First-principles data

BiCr2WO8 (No. 65) was studied in r2SCAN+U, where its per-atom electron population of the occupied Bi(6s) states equals 1.4, its centre of gravity of the occupied Bi 6s states with respect to the Fermi energy equals -8.85 eV, its per-atom electron population of the occupied Bi(6p) states equals 1.1, its centre of gravity of the occupied Bi 6p states with respect to the Fermi energy equals -5.57 eV, its per-atom electron population of the occupied Cr(3d) states equals 4.0 and its centre of gravity of the occupied Cr 3d states with respect to the Fermi energy equals -2.87 eV.
La2LuSe3 (P-3m1) was studied in r2SCAN+rVV10, where its per-atom electron population of the occupied La(5d) states equals 2.2, its per-atom electron population of the occupied La(4f) states equals 0.2, its centre of gravity of the occupied La 4f states with respect to the Fermi energy equals -2.18 eV, its per-atom electron population of the occupied Lu(5d) states equals 2.1, its per-atom electron population of the occupied Lu(4f) states equals 14 and its centre of gravity of the occupied Lu 4f states with respect to the Fermi energy equals -6.43 eV.
Ca2AlSbO6 (No. 14) was studied in r²SCAN, where its per-atom electron population of the occupied Al(3p) states equals 0.7, its centre of gravity of the occupied Al 3p states with respect to the top of the valence band equals -3.86 eV, its per-atom electron population of the occupied Sb(5s) states equals 0.6, its centre of gravity of the occupied Sb 5s states with respect to the top of the valence band equals -7.97 eV, its per-atom electron population of the occupied Sb(5p) states equals 1.1 and its centre of gravity of the occupied Sb 5p states with respect to the top of the valence band equals -4.64 eV.
Within r2SCAN+rVV10, Cs4CeNp3Se8 (R-3m) is found to have a per-atom electron population of the occupied Np(5f) states of 4.2, a centre of gravity of the occupied Np 5f states with respect to the top of the valence band of -0.73 eV, a per-atom electron population of the occupied Se(4p) states of 4.8 and a centre of gravity of the occupied Se 4p states with respect to the top of the valence band of -2.80 eV.
Within r²SCAN, VNiZn2 (No. 99) is found to have a per-atom electron population of the occupied V(3d) states of 4.1, a centre of gravity of the occupied V 3d states with respect to the Fermi energy of -1.68 eV, a per-atom electron population of the occupied Ni(3d) states of 8.9, a centre of gravity of the occupied Ni 3d states with respect to the Fermi energy of -2.13 eV, a per-atom electron population of the occupied Zn(3d) states of 10 and a centre of gravity of the occupied Zn 3d states with respect to the Fermi energy of -7.70 eV.
Ca2SnGeN4 (Pmn21) was studied in r²SCAN, where its per-atom electron population of the occupied Sn(5s) states equals 1.0, its centre of gravity of the occupied Sn 5s states with respect to the top of the valence band equals -7.89 eV, its per-atom electron population of the occupied Sn(5p) states equals 1.3, its centre of gravity of the occupied Sn 5p states with respect to the top of the valence band equals -3.02 eV, its per-atom electron population of the occupied Ge(4s) states equals 1.0 and its centre of gravity of the occupied Ge 4s states with respect to the top of the valence band equals -9.98 eV.
Y2Zn6Sn3 (No. 189) was studied in r²SCAN, where its per-atom electron population of the occupied Sn(5p) states equals 3.7 and its centre of gravity of the occupied Sn 5p states with respect to the Fermi energy equals -3.30 eV.
Within r²SCAN, Pd8CuZn2 (No. 12) is found to have a per-atom electron population of the occupied Pd(4d) states of 9.4, a centre of gravity of the occupied Pd 4d states with respect to the Fermi energy of -2.53 eV, a per-atom electron population of the occupied Cu(3d) states of 9.8, a centre of gravity of the occupied Cu 3d states with respect to the Fermi energy of -1.94 eV, a per-atom electron population of the occupied Zn(3d) states of 10 and a centre of gravity of the occupied Zn 3d states with respect to the Fermi energy of -7.01 eV.
Within r²SCAN, Y2Zn6Al (No. 12) is found to have a per-atom electron population of the occupied Y(4d) states of 2.7, a centre of gravity of the occupied Y 4d states with respect to the Fermi energy of -2.05 eV, a per-atom electron population of the occupied Zn(3d) states of 10, a centre of gravity of the occupied Zn 3d states with respect to the Fermi energy of -7.53 eV, a per-atom electron population of the occupied Al(3p) states of 3.1 and a centre of gravity of the occupied Al 3p states with respect to the Fermi energy of -2.88 eV.
Within r²SCAN, DyNiSb2 (No. 129) is found to have a per-atom electron population of the occupied Dy(5d) states of 2.3, a centre of gravity of the occupied Dy 5d states with respect to the Fermi energy of -2.90 eV, a per-atom electron population of the occupied Ni(3d) states of 9.0, a centre of gravity of the occupied Ni 3d states with respect to the Fermi energy of -1.84 eV, a per-atom electron population of the occupied Sb(5s) states of 1.6 and a centre of gravity of the occupied Sb 5s states with respect to the Fermi energy of -9.77 eV.
Within r²SCAN, BaCo10As6 (Pnma) is found to have a per-atom electron population of the occupied As(4p) states of 3.9 and a centre of gravity of the occupied As 4p states with respect to the Fermi energy of -4.60 eV.
Within r²SCAN, CoPtGe2 (No. 11) is found to have a per-atom electron population of the occupied Ge(4p) states of 2.8 and a centre of gravity of the occupied Ge 4p states with respect to the Fermi energy of -4.15 eV.
Within r²SCAN, Zr2Ru5GaB2 (P4/mbm) is found to have a per-atom electron population of the occupied Ga(4p) states of 2.2, a centre of gravity of the occupied Ga 4p states with respect to the Fermi energy of -3.15 eV, a per-atom electron population of the occupied B(2p) states of 2.4 and a centre of gravity of the occupied B 2p states with respect to the Fermi energy of -3.98 eV.
Within r²SCAN, Ag3AuIn3O8 (No. 2) is found to have a per-atom electron population of the occupied In(5p) states of 0.7, a centre of gravity of the occupied In 5p states with respect to the top of the valence band of -3.94 eV, a per-atom electron population of the occupied O(2p) states of 4.9 and a centre of gravity of the occupied O 2p states with respect to the top of the valence band of -3.33 eV.
Pd3Si (No. 12) was studied in r²SCAN, where its per-atom electron population of the occupied Pd(4d) states equals 9.3, its centre of gravity of the occupied Pd 4d states with respect to the Fermi energy equals -3.30 eV, its per-atom electron population of the occupied Si(3p) states equals 2.5 and its centre of gravity of the occupied Si 3p states with respect to the Fermi energy equals -4.72 eV.
Within r2SCAN+U, MnHP2O7 (P21/c) is found to have a per-atom electron population of the occupied O(2p) states of 5.0 and a centre of gravity of the occupied O 2p states with respect to the top of the valence band of -3.38 eV.
Within r²SCAN, LaZnIn2 (No. 63) is found to have a per-atom electron population of the occupied La(5d) states of 2.3, a centre of gravity of the occupied La 5d states with respect to the Fermi energy of -2.20 eV, a per-atom electron population of the occupied La(4f) states of 0.1, a centre of gravity of the occupied La 4f states with respect to the Fermi energy of -1.50 eV, a per-atom electron population of the occupied Zn(3d) states of 9.9 and a centre of gravity of the occupied Zn 3d states with respect to the Fermi energy of -7.80 eV.
lutetium orthoniobate (No. 13) was studied in r²SCAN, where its per-atom electron population of the occupied O(2p) states equals 4.9 and its centre of gravity of the occupied O 2p states with respect to the top of the valence band equals -2.34 eV.
Within r²SCAN, ScZrRhIr (No. 216) is found to have a per-atom electron population of the occupied Ir(5d) states of 8.0 and a centre of gravity of the occupied Ir 5d states with respect to the Fermi energy of -3.46 eV.
Within r²SCAN, RbTaWO6 (No. 46) is found to have a per-atom electron population of the occupied Rb(4p) states of 6.0, a centre of gravity of the occupied Rb 4p states with respect to the top of the valence band of -8.85 eV, a per-atom electron population of the occupied Ta(5d) states of 2.3, a centre of gravity of the occupied Ta 5d states with respect to the top of the valence band of -3.39 eV, a per-atom electron population of the occupied W(5d) states of 3.0 and a centre of gravity of the occupied W 5d states with respect to the top of the valence band of -4.16 eV.
Sr5Pb3F (No. 140) was studied in r²SCAN, where its per-atom electron population of the occupied Pb(6s) states equals 1.8, its centre of gravity of the occupied Pb 6s states with respect to the Fermi energy equals -7.98 eV, its per-atom electron population of the occupied Pb(6p) states equals 4.0, its centre of gravity of the occupied Pb 6p states with respect to the Fermi energy equals -1.08 eV, its per-atom electron population of the occupied F(2p) states equals 5.8 and its centre of gravity of the occupied F 2p states with respect to the Fermi energy equals -7.07 eV.
Hf2C (No. 227) was studied in r²SCAN, where its per-atom electron population of the occupied Hf(5d) states equals 2.9, its centre of gravity of the occupied Hf 5d states with respect to the Fermi energy equals -2.43 eV, its per-atom electron population of the occupied C(2p) states equals 3.3 and its centre of gravity of the occupied C 2p states with respect to the Fermi energy equals -3.61 eV.
HfZr2Cu3Al3 (No. 38) was studied in r²SCAN, where its per-atom electron population of the occupied Al(3p) states equals 2.6 and its centre of gravity of the occupied Al 3p states with respect to the Fermi energy equals -3.18 eV.
TmNi2P2 (No. 139) was studied in r²SCAN, where its per-atom electron population of the occupied Tm(5d) states equals 2.4, its per-atom electron population of the occupied Ni(3d) states equals 8.9, its centre of gravity of the occupied Ni 3d states with respect to the Fermi energy equals -2.63 eV, its per-atom electron population of the occupied P(3p) states equals 3.7 and its centre of gravity of the occupied P 3p states with respect to the Fermi energy equals -5.54 eV.
C11H10Cl2N2O9 (No. 18) was studied in r2SCAN+rVV10, where its per-atom electron population of the occupied N(2p) states equals 3.4, its centre of gravity of the occupied N 2p states with respect to the top of the valence band equals -6.45 eV, its per-atom electron population of the occupied Cl(3p) states equals 1.4 and its centre of gravity of the occupied Cl 3p states with respect to the top of the valence band equals -7.20 eV.
Within r²SCAN, CaAl2Si2O7(OH)2·H2O (Cmcm) is found to have a per-atom electron population of the occupied O(2p) states of 5.2 and a centre of gravity of the occupied O 2p states with respect to the top of the valence band of -2.73 eV.
Within r2SCAN+rVV10, Sb2OTe2 (No. 12) is found to have a per-atom electron population of the occupied Sb(5s) states of 1.8, a centre of gravity of the occupied Sb 5s states with respect to the top of the valence band of -8.37 eV, a per-atom electron population of the occupied Sb(5p) states of 2.3, a centre of gravity of the occupied Sb 5p states with respect to the top of the valence band of -3.74 eV, a per-atom electron population of the occupied O(2p) states of 5.0 and a centre of gravity of the occupied O 2p states with respect to the top of the valence band of -4.47 eV.
Within r²SCAN, Ti4C2ON (No. 166) is found to have a per-atom electron population of the occupied Ti(3d) states of 2.6, a centre of gravity of the occupied Ti 3d states with respect to the Fermi energy of -3.77 eV, a per-atom electron population of the occupied C(2p) states of 3.4, a centre of gravity of the occupied C 2p states with respect to the Fermi energy of -3.96 eV, a per-atom electron population of the occupied O(2p) states of 5.0 and a centre of gravity of the occupied O 2p states with respect to the Fermi energy of -6.91 eV.
Within r²SCAN, LaNiC (P-1) is found to have a per-atom electron population of the occupied C(2p) states of 3.1 and a centre of gravity of the occupied C 2p states with respect to the Fermi energy of -5.22 eV.
Within r²SCAN, Y10IrAl3 (P63/mmc) is found to have a per-atom electron population of the occupied Y(4d) states of 2.0, a centre of gravity of the occupied Y 4d states with respect to the Fermi energy of -1.39 eV, a per-atom electron population of the occupied Ir(5d) states of 8.0, a centre of gravity of the occupied Ir 5d states with respect to the Fermi energy of -3.05 eV, a per-atom electron population of the occupied Al(3p) states of 2.4 and a centre of gravity of the occupied Al 3p states with respect to the Fermi energy of -1.84 eV.
Within r²SCAN, Hf3AuCN (P-3m1) is found to have a per-atom electron population of the occupied Hf(5d) states of 2.7, a centre of gravity of the occupied Hf 5d states with respect to the Fermi energy of -3.45 eV, a per-atom electron population of the occupied Au(5d) states of 9.5, a centre of gravity of the occupied Au 5d states with respect to the Fermi energy of -4.94 eV, a per-atom electron population of the occupied C(2p) states of 3.4 and a centre of gravity of the occupied C 2p states with respect to the Fermi energy of -3.32 eV.
Cs2TlYF6 (No. 225) was studied in r²SCAN, where its per-atom electron population of the occupied Y(4d) states equals 1.1, its centre of gravity of the occupied Y 4d states with respect to the top of the valence band equals -3.34 eV, its per-atom electron population of the occupied F(2p) states equals 5.7 and its centre of gravity of the occupied F 2p states with respect to the top of the valence band equals -2.77 eV.